With PBEsol, we obtain for Re2Be (P63/mmc, hexagonal) a phonon-limited electrical resistivity at 300 K in the lowest-resistivity direction of 15.35 μΩ cm, a ρ_max/ρ_min over crystal directions of 1.30 and a resistivity of a square wire of width 8 nm at 300 K of 27.2 μΩ cm.
With PBEsol, we obtain for B2 nickel monoaluminide a phonon-limited electrical resistivity at 300 K in the lowest-resistivity direction of 5.55 μΩ cm, a ρ_max/ρ_min over crystal directions of 1.00 and a resistivity of a square wire of width 8 nm at 300 K of 15.2 μΩ cm.
Calculations on LuZrSb (P4/nmm, tetragonal) with PBEsol yield a phonon-limited electrical resistivity at 300 K in the lowest-resistivity direction of 33.95 μΩ cm, a ρ_max/ρ_min over crystal directions of 3.06 and a resistivity of a square wire of width 8 nm at 300 K of 47.3 μΩ cm.
Calculations on RuIr (P-6m2, hexagonal) with PBEsol yield a phonon-limited electrical resistivity at 300 K in the lowest-resistivity direction of 7.65 μΩ cm, a ρ_max/ρ_min over crystal directions of 1.08, a phonon-limited electrical resistivity at 77 K from the Ziman formula of 1.01 μΩ cm, a phonon-limited (1/ρ)(dρ/dT) at T = 300 K of 0.37 % per K, a Drude scattering time τ at 300 K of 9.2 fs and a plasma frequency (PBEsol) of 8.15 eV.
With PBEsol, we obtain for rock salt yttrium monoselenide (Fm-3m, cubic) a phonon-limited electrical resistivity at 300 K in the lowest-resistivity direction of 28.33 μΩ cm, a ρ_max/ρ_min over crystal directions of 1.00, a phonon-limited electrical resistivity at 77 K from the Ziman formula of 5.75 μΩ cm, a phonon-limited (1/ρ)(dρ/dT) at T = 300 K of 0.35 % per K, a Drude scattering time τ at 300 K of 4.1 fs and a plasma frequency (PBEsol) of 6.53 eV.
With r2SCAN, we obtain for Th2Sb2AsS (Pmma, orthorhombic) a phonon-limited electrical resistivity at 300 K in the lowest-resistivity direction of 9.70 μΩ cm.
With PBEsol, we obtain for Ti3Ag3O (P4/mmm, tetragonal) a phonon-limited electrical resistivity at 300 K in the lowest-resistivity direction of 11.98 μΩ cm and a ρ_max/ρ_min over crystal directions of 1.84.
With PBEsol, we obtain for La2GeSiSe (R3m) a phonon-limited electrical resistivity at 300 K in the lowest-resistivity direction of 27.86 μΩ cm, a ρ_max/ρ_min over crystal directions of 5.74, a phonon-limited electrical resistivity at 77 K from the Ziman formula of 6.15 μΩ cm, a phonon-limited (1/ρ)(dρ/dT) at T = 300 K of 0.37 % per K, a Drude scattering time τ at 300 K of 7.8 fs and a plasma frequency (PBEsol) of 4.05 eV.
With r2SCAN, we obtain for Ti3NH4 (R-3m, rhombohedral) a phonon-limited electrical resistivity at 300 K in the lowest-resistivity direction of 15.66 μΩ cm, a ρ_max/ρ_min over crystal directions of 1.19, a Ziman resistivity ρe-ph at T = 77 K (r²SCAN) of 1.30 μΩ cm, a temperature coefficient of resistivity (TCR) due to electron-phonon scattering at 300 K, calculated with r2SCAN of 0.449 % per K, a Drude mean free time of electrons at 300 K from the r2SCAN functional of 13.5 fs and a ħω_p (r²SCAN) of 4.55 eV.
Calculations on La2PBr2 (P-3m1, trigonal) with r2SCAN yield a phonon-limited electrical resistivity at 300 K in the lowest-resistivity direction of 33.70 μΩ cm.
Calculations on LaRhN (P4/mmm) with PBEsol yield a phonon-limited electrical resistivity at 300 K in the lowest-resistivity direction of 4.08 μΩ cm, a ρ_max/ρ_min over crystal directions of 10.75 and a resistivity of a square wire of width 8 nm at 300 K of 5.3 μΩ cm.
Calculations on SrCuSi (P63/mmc, hexagonal) with r2SCAN yield a phonon-limited electrical resistivity at 300 K in the lowest-resistivity direction of 15.15 μΩ cm, a ρ_max/ρ_min over crystal directions of 28.38, a Ziman resistivity ρe-ph at T = 77 K (r²SCAN) of 3.30 μΩ cm, a temperature coefficient of resistivity (TCR) due to electron-phonon scattering at 300 K, calculated with r2SCAN of 0.369 % per K, a Drude mean free time of electrons at 300 K from the r2SCAN functional of 9.3 fs and a ħω_p (r²SCAN) of 4.85 eV.
Calculations on Hf2CSe MAX phase with PBEsol yield a phonon-limited electrical resistivity at 300 K in the lowest-resistivity direction of 11.45 μΩ cm, a ρ_max/ρ_min over crystal directions of 1.63, a phonon-limited electrical resistivity at 77 K from the Ziman formula of 1.64 μΩ cm, a phonon-limited (1/ρ)(dρ/dT) at T = 300 K of 0.41 % per K, a Drude scattering time τ at 300 K of 36.5 fs and a plasma frequency (PBEsol) of 3.20 eV.
With r2SCAN, we obtain for Sr2Mg3Cd (R-3m, rhombohedral) a phonon-limited electrical resistivity at 300 K in the lowest-resistivity direction of 20.96 μΩ cm.
With PBEsol, we obtain for KRh2B2 (I4/mmm, tetragonal) a phonon-limited electrical resistivity at 300 K in the lowest-resistivity direction of 14.73 μΩ cm, a ρ_max/ρ_min over crystal directions of 11.15, a phonon-limited electrical resistivity at 77 K from the Ziman formula of 2.45 μΩ cm, a phonon-limited (1/ρ)(dρ/dT) at T = 300 K of 0.42 % per K, a Drude scattering time τ at 300 K of 15.4 fs and a plasma frequency (PBEsol) of 3.87 eV.
With PBEsol, we obtain for zirconium silicon telluride (P4/nmm, tetragonal) a phonon-limited electrical resistivity at 300 K in the lowest-resistivity direction of 16.42 μΩ cm, a ρ_max/ρ_min over crystal directions of 4.31, a phonon-limited electrical resistivity at 77 K from the Ziman formula of 2.63 μΩ cm, a phonon-limited (1/ρ)(dρ/dT) at T = 300 K of 0.388 % per K, a Drude scattering time τ at 300 K of 49.1 fs and a plasma frequency (PBEsol) of 2.12 eV.
Calculations on TaWN2 (P-6m2, hexagonal) with PBEsol yield a phonon-limited electrical resistivity at 300 K in the lowest-resistivity direction of 23.31 μΩ cm, a ρ_max/ρ_min over crystal directions of 1.24, a phonon-limited electrical resistivity at 77 K from the Ziman formula of 3.52 μΩ cm, a phonon-limited (1/ρ)(dρ/dT) at T = 300 K of 0.41 % per K, a Drude scattering time τ at 300 K of 5.1 fs and a plasma frequency (PBEsol) of 5.99 eV.
With PBEsol, we obtain for VMnCo3Sn (P3m1, trigonal) a phonon-limited electrical resistivity at 300 K in the lowest-resistivity direction of 31.97 μΩ cm, an average transport spin polarization P (phonon scattering only) of 100 %, an unsigned mean current spin polarisation with phonon scattering alone of 100 % and a max. current spin polarization P_max over all directions (e–ph scattering only) of 100 %.
With PBEsol, we obtain for Nb3Re (Fm-3m, cubic) a phonon-limited electrical resistivity at 300 K in the lowest-resistivity direction of 5.55 μΩ cm, a ρ_max/ρ_min over crystal directions of 1.00, a phonon-limited electrical resistivity at 77 K from the Ziman formula of 0.69 μΩ cm, a phonon-limited (1/ρ)(dρ/dT) at T = 300 K of 0.37 % per K, a Drude scattering time τ at 300 K of 13.8 fs and a plasma frequency (PBEsol) of 8.00 eV.
With PBEsol, we obtain for rock salt scandium(II) oxide a phonon-limited electrical resistivity at 300 K in the lowest-resistivity direction of 23.40 μΩ cm, a ρ_max/ρ_min over crystal directions of 1.00, a phonon-limited electrical resistivity at 77 K from the Ziman formula of 2.77 μΩ cm, a phonon-limited (1/ρ)(dρ/dT) at T = 300 K of 0.39 % per K, a Drude scattering time τ at 300 K of 3.4 fs and a plasma frequency (PBEsol) of 7.86 eV.
Calculations on ScCu2Si2 (I4/mmm, tetragonal) with PBEsol yield a phonon-limited electrical resistivity at 300 K in the lowest-resistivity direction of 9.44 μΩ cm, a ρ_max/ρ_min over crystal directions of 1.12, a phonon-limited electrical resistivity at 77 K from the Ziman formula of 1.11 μΩ cm, a phonon-limited (1/ρ)(dρ/dT) at T = 300 K of 0.39 % per K, a Drude scattering time τ at 300 K of 25.1 fs and a plasma frequency (PBEsol) of 4.46 eV.
With PBEsol, we obtain for Li2SrAg2 (I4/mmm, tetragonal) a phonon-limited electrical resistivity at 300 K in the lowest-resistivity direction of 6.90 μΩ cm, a ρ_max/ρ_min over crystal directions of 2.58, a phonon-limited electrical resistivity at 77 K from the Ziman formula of 2.13 μΩ cm, a phonon-limited (1/ρ)(dρ/dT) at T = 300 K of 0.36 % per K, a Drude scattering time τ at 300 K of 16.7 fs and a plasma frequency (PBEsol) of 5.01 eV.
With PBEsol, we obtain for Zr6NiTe2 (P-62m) a phonon-limited electrical resistivity at 300 K in the lowest-resistivity direction of 16.28 μΩ cm, a ρ_max/ρ_min over crystal directions of 13.87, a phonon-limited electrical resistivity at 77 K from the Ziman formula of 6.57 μΩ cm, a phonon-limited (1/ρ)(dρ/dT) at T = 300 K of 0.36 % per K, a Drude scattering time τ at 300 K of 14.5 fs and a plasma frequency (PBEsol) of 2.82 eV.
Calculations on ε-hafnium(II) hydride (I4/mmm, tetragonal) with PBEsol yield a phonon-limited electrical resistivity at 300 K in the lowest-resistivity direction of 11.76 μΩ cm, a ρ_max/ρ_min over crystal directions of 1.02, a phonon-limited electrical resistivity at 77 K from the Ziman formula of 2.25 μΩ cm, a phonon-limited (1/ρ)(dρ/dT) at T = 300 K of 0.39 % per K, a Drude scattering time τ at 300 K of 25.0 fs and a plasma frequency (PBEsol) of 4.06 eV.
Calculations on NaSr2N (P-3m1, trigonal) with PBEsol yield a phonon-limited electrical resistivity at 300 K in the lowest-resistivity direction of 8.72 μΩ cm, a ρ_max/ρ_min over crystal directions of 18.20, a phonon-limited electrical resistivity at 77 K from the Ziman formula of 2.25 μΩ cm, a phonon-limited (1/ρ)(dρ/dT) at T = 300 K of 0.36 % per K, a Drude scattering time τ at 300 K of 34.2 fs and a plasma frequency (PBEsol) of 3.35 eV.
With r2SCAN, we obtain for LaRh2Si2 (I4/mmm, tetragonal) a phonon-limited electrical resistivity at 300 K in the lowest-resistivity direction of 15.52 μΩ cm, a ρ_max/ρ_min over crystal directions of 2.14, a Ziman resistivity ρe-ph at T = 77 K (r²SCAN) of 3.24 μΩ cm, a temperature coefficient of resistivity (TCR) due to electron-phonon scattering at 300 K, calculated with r2SCAN of 0.38 % per K, a Drude mean free time of electrons at 300 K from the r2SCAN functional of 12.1 fs and a ħω_p (r²SCAN) of 4.10 eV.
With PBEsol, we obtain for niobium monohydride (Cccm, orthorhombic) a phonon-limited electrical resistivity at 300 K in the lowest-resistivity direction of 8.43 μΩ cm, a ρ_max/ρ_min over crystal directions of 1.14 and a resistivity of a square wire of width 8 nm at 300 K of 19.9 μΩ cm.
Calculations on LiLaSn2 (Cmcm) with PBEsol yield a phonon-limited electrical resistivity at 300 K in the lowest-resistivity direction of 32.75 μΩ cm, a ρ_max/ρ_min over crystal directions of 4.10, a phonon-limited electrical resistivity at 77 K from the Ziman formula of 9.54 μΩ cm, a phonon-limited (1/ρ)(dρ/dT) at T = 300 K of 0.35 % per K, a Drude scattering time τ at 300 K of 11.6 fs and a plasma frequency (PBEsol) of 3.06 eV.
With r2SCAN, we obtain for MgNbB4 (P6/mmm, hexagonal) a phonon-limited electrical resistivity at 300 K in the lowest-resistivity direction of 13.92 μΩ cm, a ρ_max/ρ_min over crystal directions of 1.61, a Ziman resistivity ρe-ph at T = 77 K (r²SCAN) of 0.86 μΩ cm, a temperature coefficient of resistivity (TCR) due to electron-phonon scattering at 300 K, calculated with r2SCAN of 0.512 % per K, a Drude mean free time of electrons at 300 K from the r2SCAN functional of 10.0 fs and a ħω_p (r²SCAN) of 5.54 eV.
With PBEsol, we obtain for NaYbIn4 (P-6m2, hexagonal) a phonon-limited electrical resistivity at 300 K in the lowest-resistivity direction of 23.65 μΩ cm, a ρ_max/ρ_min over crystal directions of 1.22, a phonon-limited electrical resistivity at 77 K from the Ziman formula of 5.68 μΩ cm, a phonon-limited (1/ρ)(dρ/dT) at T = 300 K of 0.34 % per K, a Drude scattering time τ at 300 K of 15.1 fs and a plasma frequency (PBEsol) of 3.47 eV.
Calculations on ThSbAs (P4/nmm) with PBEsol yield a phonon-limited electrical resistivity at 300 K in the lowest-resistivity direction of 12.50 μΩ cm, a ρ_max/ρ_min over crystal directions of 1.84, a phonon-limited electrical resistivity at 77 K from the Ziman formula of 2.59 μΩ cm, a phonon-limited (1/ρ)(dρ/dT) at T = 300 K of 0.35 % per K, a Drude scattering time τ at 300 K of 13.8 fs and a plasma frequency (PBEsol) of 4.91 eV.
Calculations on NaCl-type thorium monophosphide with PBEsol yield a phonon-limited electrical resistivity at 300 K in the lowest-resistivity direction of 11.82 μΩ cm, a ρ_max/ρ_min over crystal directions of 1.00, a phonon-limited electrical resistivity at 77 K from the Ziman formula of 1.84 μΩ cm, a phonon-limited (1/ρ)(dρ/dT) at T = 300 K of 0.37 % per K, a Drude scattering time τ at 300 K of 13.3 fs and a plasma frequency (PBEsol) of 5.57 eV.